First-principles data

DFT (r2SCAN) run on BLiO2 [R32, rhombohedral] finished: ΔHf = -2.46 eV per atom; vs measured: BLiO2 (P21/c): formation enthalpy = -1032.2 kJ/mol (298.15 K)
DFT (r2SCAN) run on GdMg8Rh [P4/m] finished: ΔHf = -0.11 eV per atom
DD-r2SCANH with spin-orbit coupling run on Ge2LiLuO6 [P-31c, trigonal] finished: computed E_gap = 7.49 eV
r2SCAN+D4 run on F10H5P3 [P1, triclinic] finished: theoretical density = 2.13 g cm⁻³, decomposition energy (negative if stable) = -2 meV/atom
r2SCAN+U+rVV10 run on Cl4Cs2Fe [Imma, orthorhombic] finished: maximum local moment m_max = 3.57 μ_B, magnetization = 0.00 T, energetic preference for ferromagnetism over the lowest-lying alternative ordering = -2 meV per magnetic atom
DFT-PBEsol run on CsHg3Pd2 [P6/mmm, hexagonal] finished: net magnetization = 0.00 μB/atom
DFT (r2SCAN) run on IrNbO6Sr2 [R32, rhombohedral] finished: theoretical density = 7.27 g cm⁻³, E_coh = 6.00 eV per atom
r2SCAN+U run on CaCo2O4 [I41/a, tetragonal] finished: ΔHf = -1.78 eV per atom
hybrid DFT (HSE06) run on Au4S3Tl2 [Pmmn, orthorhombic] finished: computed E_gap = 1.68 eV; vs measured: Au4S3Tl2 (phase not stated): band gap = 1.63 eV (direct)
DFT (r2SCAN) run on Li2CrVO4 [P4122] finished: net magnetization = 0.12 μB/atom
r2SCAN+U+rVV10 run on dwornikite (NiSO4·H2O) finished: ΔHf = -1.41 eV per atom
DFT (r2SCAN) run on O6PaRa2Y [P4/mnc, tetragonal] finished: net magnetization = 0.00 μB/atom
DFT-PBE run on KScS2 [R-3m] finished: computed min. direct gap = 2.45 eV
PBEsol+DMFT at 600 K run on Cl3KMn [Pnma, orthorhombic] finished: magnetic-ion PDOS normalized to the total DOS at the poorer DMFT gap edge (0 when the gap is absent or determined by a wide band) = 0.0 %, site-averaged persistent magnetic moment μ_Mn in DMFT = 4.9 μ_B
DFT (r2SCAN) run on cubic Li3N finished: ΔHf = -0.30 eV per atom; vs measured: Li3N (P6/mmm): formation enthalpy = -164.93 kJ/mol (298 K, solution calorimetry)
hybrid DFT (HSE06) run on NiMo2O6 [Pbcn] finished: computed E_gap = 1.33 eV
r2SCANh run on CuMnO5P [C2/c, monoclinic] finished: net magnetization = 0.38 μB/atom
r2SCAN+rVV10 run on InRh(BO3)2 [R-3] finished: theoretical density = 5.75 g cm⁻³, decomposition energy (negative if stable) = 15 meV/atom, E_coh = 5.87 eV per atom
r2SCAN+U run on Rb5Fe4O9 [C2] finished: theoretical density = 4.15 g cm⁻³, decomposition energy (negative if stable) = 47 meV/atom, DOS at the Fermi level = 0.43 per eV per atom
r2SCAN+rVV10 run on NaAuSe [Fddd] finished: net magnetization = 0.00 μB/atom
DFT (r2SCAN) run on CNiTa2 [P4/nmm, tetragonal] finished: net magnetization = 0.00 μB/atom
DD-r2SCANH with spin-orbit coupling run on orthorhombic LaYO3 [Pnma] finished: DD-r²SCANH Eg(min. direct) − Eg(fundamental) = 0.02 eV
r2SCAN+rVV10 run on ClSTa [R3m, rhombohedral] finished: net magnetization = 0.00 μB/atom
HSE06 with spin-orbit coupling run on CsTaB2O6 [Pmn21] finished: minimum direct gap minus fundamental gap from HSE06 with spin-orbit coupling = 0.28 eV, SOC-induced band gap narrowing (HSE06) = 0.04 eV
DFT (r2SCAN) run on Mn2O6ReY [P21, monoclinic] finished: V/N = 11.4 Å³ per atom
hybrid DFT (HSE06) run on Cl8I3Sb [P-1, triclinic] finished: computed E_gap = 2.17 eV
DFT (r2SCAN) run on Ta2MnB2 [P4/mbm] finished: V/N = 11.2 Å³ per atom
r2SCAN+U run on Cr5O4F8 [Cm] finished: maximum local moment m_max = 2.38 μ_B, magnetization = 0.89 T, absolute spin polarisation at the Fermi level = 100 %, energetic preference for ferromagnetism over the lowest-lying alternative ordering = 5 meV per magnetic atom
DFT-PBE run on Ho3Pt2Si3 [Cmcm, orthorhombic] finished: theoretical density = 10.37 g cm⁻³, decomposition energy (negative if stable) = -3 meV/atom, DOS at the Fermi level = 0.29 per eV per atom
DFT (r2SCAN) run on Al3FeNi2Y3 [P-62m, hexagonal] finished: V/N = 18.4 Å³ per atom
a test of r2SCAN's magnetic order (no splitting calculated) run on CrO4Se [Pm, monoclinic] finished: HSE06 mean altermagnetic band splitting = 0.000 eV
DFT (r2SCAN) run on CNUW [Pnma, orthorhombic] finished: ΔHf = -0.83 eV per atom